When In8ZrRu(BO3)10 (P1) is calculated with HSE, the theoretical band gap is 1.96 eV.

When the Zn3 Zr2(001) surface (I4/mmm, tetragonal) (slab: large) is calculated with RPBE, the adsorption energy of H by RPBE is -0.03 eV, the adsorption energy of OH by RPBE is -0.14 eV and the adsorption energy of H less that of OH by RPBE is 0.11 eV.

When F15 Sn2 Ti2 (P1, triclinic) is calculated with r2SCAN+U+rVV10, the shear modulus is 13 GPa and the Young's modulus is 30 GPa.

We ran r²SCAN on tetragonal BaNi2P4 and found that its volume is 17.5 Å³/atom.